{"compound": "hydroxylated monoclinic HfO2(-111) surface (2.3 terminal OH/nm², 2.3 bridging OH/nm²)", "system": "C atom (in C8H24N4Ta; bonded to 3 H and N; one of 8 alike) of the adsorbed product of the step O-H* + Ta(NMe2)5 → O-Ta(NMe2)4* + HNMe2, coverage 0.76 per nm²", "method": "HSE06 ΔSCF on r2SCAN+rVV10 geometries", "remark": "its lab check passed, but had no case like this; the product may have lower forms", "binding energy E_b of the carbon 1s level with respect to the vacuum level of the surface without adsorbates (calibrated to one measured line) [eV]": 290.75}
{"compound": "low-cristobalite SiO2 (101) facet terminated by single silanols at 4.9/nm²", "system": "C atom (in C12H14O3Y; bonded to 3 C and Y; C-C 1.41 to 1.50 Å, C-Y 2.69 Å) of the adsorbed product of the step O-Y(MeCp)2* + O3 → O-Y(MeCp)(MeCpO3)* (earlier: Y(MeCp)3 binds at O-H and loses MeCp as MeCpH), coverage 0.61 per nm²", "method": "r2SCAN ΔSCF on r2SCAN+rVV10 geometries", "remark": "its lab check passed, but had no case like this; the product may have lower forms", "binding energy E_b of the carbon 1s level with respect to the vacuum level of the surface without adsorbates (calibrated to one measured line) [eV]": 289.54}
{"compound": "amorphous Al2O3 with 7.2 OH per nm²", "system": "C atom (bonded to 2 H, C and S) of intact adsorbed HexSH, coverage 0.45 per nm²", "method": "HSE06 ΔSCF on r2SCAN+rVV10 geometries", "remark": "its lab check passed, but had no case like this; one small patch, and a learned potential made the glass; the surface is metastable, as it has a lower form", "binding energy E_b of the carbon 1s level with respect to the vacuum level of the surface without adsorbates (calibrated to one measured line) [eV]": 291.02}